DFT results

Crystal	Symmetry	Method	E_coh (AFQMC) [eV atom⁻¹]	Correlation fraction of the cohesive energy (E_coh^corr/E_coh) [%]
rhombohedral PbZnF6	R-3	AFQMC on cohesion (with the RPA's size correction)	3.51	37